DFT results

CuNa2LiTe2 (space group P-6m2, No. 187) by r²SCAN+D3(BJ)-ATM -> CBM effective mass 0.13 mₑ